DFT results

| crystal | space group | functional | net magnetic moment μ [μB per atom] |
|---|---|---|---|
| KRh2SbTe3 | Pm | r2SCAN | 0.0 |